Calculated properties

At the LDA level, Br2ClCs3 in No. 164 shows a total (electronic + ionic) dielectric constant of 7.4.

At the PBEsol level, K2Li2TeS in Imma shows a total (electronic + ionic) dielectric constant of 10.7.

At the PBEsol level, CuGa2LiTe4 in No. 82 (remark: doubtful) shows a total (electronic + ionic) dielectric constant of 12.8.

At the PBEsol level, B1 magnesium selenide shows a total (electronic + ionic) dielectric constant of 17.2.

According to PBEsol, Li8SeO3 in Pm-3m has a total (electronic + ionic) dielectric constant of 11.8.

At the PBE level, wurtzite carborundum ((0001)-plane biaxial strain: +3%) shows a total (electronic + ionic) dielectric constant of 10.9. In the lab, unstrained SiC (6H, P63mc) shows a static permittivity of 9.7.

According to PBE, B3InN4 in No. 215 has a total (electronic + ionic) dielectric constant of 14.2.

At the PBEsol level, N2ScY in No. 115 shows a total (electronic + ionic) dielectric constant of 13.2.